When a sheet of NbWTe2S2 is calculated with PW91 (remark: doubtful: it includes the strain energy of another functional's geometry), the energy of mixing from NbWS4 and NbWTe4 as such sheets is -6.596 meV/atom.

We ran PET-OMAD-S (machine-learned potential) on a nanosheet of NbWTe₃S and found that its energy of mixing from NbWS4 and NbWTe4 as such sheets is 13.00 meV/atom.